Computed values

- W (space group Im-3m), periodically ordered alloy containing 1 Be_W per 16 W lattice sites, neutral W15Be cell of symmetry Pm-3m, in tension along [100], other stresses relaxed: r2SCAN meta-GGA separation of the neighboring tungsten atoms pulled apart most under tensile loading to 12.5% strain 3.540 Å, separation of the neighboring tungsten atoms pulled apart most under tensile loading to 15% strain 3.587 Å, separation of the neighboring tungsten atoms pulled apart most under tensile loading to 17.5% strain 3.629 Å